Computed values

Rb$_2$Te$_5$ [C2/m, #12] was studied in r²SCAN+SOC (remark: The undoped crystal's own electrons and holes change the coefficient by 10 μV/K or more up to 10¹⁸ per cm³ at 600 K and up to 10¹⁹ at 900 K, and the second set's often at heavier doping and lower temperature too. Those values, of which some even have their sign reversed, hang on the gap, and on giving electrons and holes the same relaxation time. r2SCAN usually makes a gap too narrow. HSE06 gives these bands a gap of 0.76 eV), where its undoped Seebeck coefficient along the third-best conducting direction at 300 K equals 408 μV K⁻¹, its undoped Seebeck coefficient along the third-best conducting direction at 600 K equals 266 μV K⁻¹ and its undoped Seebeck coefficient along the third-best conducting direction at 900 K equals 227 μV K⁻¹.
AgO$_6$PdTe [P-31c, #163] was studied in r2SCAN, where its distance between the nearest tellurium and oxygen atoms equals 1.94 Å, its distance between the nearest palladium and oxygen atoms equals 1.99 Å and its distance between the nearest silver and oxygen atoms equals 2.29 Å.
InSiO3 [P-31m] (at 300 K) was studied in r2SCAN, where its frequency at 50% cumulative lattice thermal conductivity for 100 nm grains equals 86 cm^-1 and its frequency at 90% cumulative lattice thermal conductivity for 100 nm grains equals 372 cm^-1.
Within r2SCAN, B2 BeRh is found to have a phonon energy at which the cumulative resistivity at 77 K reaches 50% of its total of 18 meV.
Within r²SCAN+rVV10, Ge$_2$Se$_3$ [R-3m, #166] is found to have a 298 K rms displacement ⟨u_c²⟩^(1/2) of germanium atoms of 0.130 Å, a u$_{rms}$,⊥c(Ge, 298 K) of 0.101 Å, a 298 K rms displacement ⟨u_c²⟩^(1/2) of selenium atoms of 0.106 Å and a u$_{rms}$,⊥c(Se, 298 K) of 0.096 Å.
NiO$_2$Rb$_2$ [I4/mmm, #139] was studied in r²SCAN+U and HSE06, where its maximum polar-mode LO frequency ω$_{LO}$ equals 893 cm^-1.
Within r²SCAN and HSE06, H$_5$K$_3$Mn [I4/mcm, #140] is found to have a high-frequency dielectric constant ε$_∞$ of 2.84, an ionic permittivity of 5.61, an optical refractive index of 1.69, a birefringence magnitude of 0.011, a below-bandgap Fresnel reflectance of 0.065 and a clamped-ion polarisability of 15.0 Å³ per formula unit.
Within r²SCAN+U+rVV10 and HSE06, alpha-chromium(III) oxyhydroxide [R3m, #160] (remark: signs depend on the cell's orientation) is found to have a piezoelectric charge coefficient d15 of 7.8 pC/N, a piezoelectric charge coefficient d22 of -0.2 pC/N, a piezoelectric charge coefficient d31 of 1.0 pC/N and a piezoelectric charge coefficient d33 of 16.9 pC/N.
gadolinium disilicate (Gd$_2$Si$_2$O$_7$) [P2$_1$/c, #14] (600 K) was studied in r2SCAN, where its κ$_L$ ∥ a (within one 100 nm grain) equals 1.9 W/mK, its single-grain lattice thermal conductivity κ$_l$ (b axis, 100 nm grain) equals 1.9 W/mK and its lattice thermal conductivity along the c axis within a single 100 nm grain equals 2.0 W/mK.
Within r²SCAN+rVV10, Cl$_6$Rb$_2$Se [Fm-3m, #225] (300 K) is found to have a phonon frequency at which cumulative κ$_{lat}$ reaches 50% of the total of 42 cm^-1 and a phonon frequency at which cumulative κ$_{lat}$ reaches 90% of the total of 274 cm^-1.
Within r2SCAN, La$_6$O$_{12}$Sb$_4$Se$_3$ [Fd-3m, #227] is found to have an average on-site force constant of La of 171 N/m, an average on-site force constant of Sb of 273 N/m, an average on-site force constant of O of 159 N/m and an average on-site force constant of Se of 56 N/m.
O$_{12}$Ru$_2$Y$_5$ [C2/m, #12] was studied in r2SCAN, where its RMS atomic displacement (O, a axis, 298 K) equals 0.076 Å, its r.m.s. amplitude of vibration of oxygen parallel to the b axis at 298 K equals 0.074 Å and its 298 K rms displacement ⟨u_c²⟩^(1/2) of oxygen atoms equals 0.076 Å.